Calculated properties

- CSe2 in R-3m: GLLB-SC (remark: doubtful) electron effective mass 1.89 m0